DFT results

Nb_4 adsorbed on F-covered α-cristobalite SiO2(101) (4.9 F/nm²), unreacted adsorbed state by DFT-PBEsol (remark: the same calculation in r2SCAN+rVV10 missed its lab check; rests on an intact structure that is metastable against reacting with the surface) => E(heaped or upright) − E(flat-lying) -0.36 eV
supported Mn_4 cluster on bare β-phase Si3N4(0001), unreacted adsorbed state by HSE06+D3(BJ)//r2SCAN+rVV10 (remark: the same calculation in r2SCAN+rVV10 missed its lab check; an atom lies within the surface; its magnetic state differs between methods; the surface is metastable, as it has a lower form; the flat form isn't level) => E(heaped or upright) − E(flat-lying) 0.62 eV